A Zn atom (neighbours O at 1.92, 1.99 and 2.02 Å; H at 1.64 Å; nearest metal Zn at 2.90 Å; 1.64 Å from the defect) at interstitial H (charge -1; as H on metal; nearest metals Zn at 1.6 Å, Zn at 1.7 Å, Zn at 2.9 Å, Ga at 3.0 Å and Zn at 3.2 Å) in a-Ga-Zn-O (cation ratio Ga:Zn = 1:2) was studied in r²SCAN (remark: not checked against measurements; a learned potential made the glass; usually not the lowest form at this charge; without the cell's charged background, about 0.2 eV higher per unit of positive charge; with the core hole its sign may differ), where its initial-state ΔBE(Zn 1s) vs. the Zn mean in the defect-free film equals 0.63 eV and its initial-state Zn 1s core-level shift (CLS) from the same atom's binding energy in the pristine structure equals 0.48 eV.
Within HSE06 ΔSCF on r2SCAN geometries, an O atom (neighbours Ga at 1.85 Å (which has 4 O), Zn at 1.93 Å (4 O), Zn at 2.05 Å (4 O), Zn at 2.12 Å (4 O); 3.62 Å from the defect) at an O vacancy holding one H (charge +1; as H on metal; the missing O was bonded to 1 In, 1 Ga and 1 Zn; nearest metals Ga at 1.6 Å, Zn at 2.0 Å, In at 2.4 Å, Zn at 3.5 Å and Zn at 3.7 Å) in In-Ga-Zn oxide (amorphous, 2:1:2 metal atomic ratio) (remark: not checked against measurements; a learned potential made the glass; without the cell's charged background, about 0.2 eV higher per unit of positive charge) is found to have an O 1s BE shift vs. mean O BE of the defect-free film of 0.90 eV.
the first transition state in the aqueous cleavage of the Si-O bond of SiH3-OSiH3 (a cluster model of hydrogen silsesquioxane) by water (3 further explicit waters, in pure water, associative path; at this point: Si-O forms and 2 H transfers) was studied in ωB97M-V/SMD//B3LYP-D4, where its WBI of the Si–O bond to the leaving group equals 0.45, its IAO charge on the central Si atom equals 1.00 e, its leaving-oxygen IAO charge equals -1.03 e and its Si-O Wiberg bond order (forming bond) equals 0.48.
the reaction Al(C2H5)* + H* → Al* + C2H6* on Al-terminated Al3Ta(110) was studied in harmonic transition-state theory on rev-vdW-DF2 (remark: this method missed its lab check on barriers; a lower minimum lies just before the saddle), where its log10(k$_f$/s⁻¹) at 200 °C, per site at unit coverages equals -0.3, its log10(k$_f$/s⁻¹) at 300 °C, per site at unit coverages equals 2.0 and its log10(k$_f$/s⁻¹) at 400 °C, per site at unit coverages equals 3.6.
the aqueous conversion of [Co(C2H6O2)(H2O)4]²⁺ (octahedral, quartet, ligand bound by 2 alcohol OH, protonated at coordinated alcohol O ×2) to [Co(C2H6O2)(H2O)5]²⁺ (octahedral, quartet, ligand bound by 1 alcohol OH, protonated at alcohol O and coordinated alcohol O) (balanced by liquid water; ligand, in any protonation state: ethylene glycol) was studied in r2SCAN-D4/SMD//B3LYP-D4 with no outer waters (remark: not checked against measurements), where its Gibbs energy change under standard-state conditions at 25 °C equals 4.7 kJ/mol.
Within PBEsol, the Σ19 (116)[1-10] symmetric tilt grain boundary in bcc W (remark: not checked against measurements) is found to have a work of separation per unit area of 5.76 J m-2.
The reaction Ti(hfac)2* + 2 F* → Ti vacancy + TiF2(hfac)2(g) at a top Ti atom (originally bonded to 4 O and 2 F) on anatase TiO$_2$(101) after fluorination to 10.3 F nm⁻² (1.16 nm² surface cell) was studied in rev-vdW-DF2//r2SCAN+rVV10 (remark: not checked against measurements; a state may be metastable; crowded by its periodic images), where its ΔE$_{des}$ of the etch product equals 1.76 eV.
interstitial H in amorphous InGaZnO4 (cooled at 270 K/ps) (mean over sites) was studied in HSE06 (remark: a learned potential made the glass; not checked against measurements; only 14 of 32 sites gave a value; in r2SCAN it would probably ionise first at some sites; a larger cell would probably lower r2SCAN's barrier at some sites), where its smallest single-jump barrier for metal-bonded H to form a hydroxyl group, charge state -1 equals 1.10 eV.